Within MACE-MPA-0 (machine-learned potential), an As(Ge) center (next to 3 Co and 6 Ti) in Ti3Co3Ge2Si (P3, No. 143) (1 out of 6) is found to have a substitution energy E_sub of -0.5 eV.